Simulation summary

| Crystal | Case | Method | Longest Mo-Br bond length within the adsorbate [Å] | Mo-O bond length within the adsorbate [Å] |
|---|---|---|---|---|
| MoO2Br2 on Mo3Si(110) with Si termination and an Br precoverage of 7.4 per nm² | 1.35 nm² of surface per periodic cell | rev-vdW-DF2 | 2.41 | 1.69 |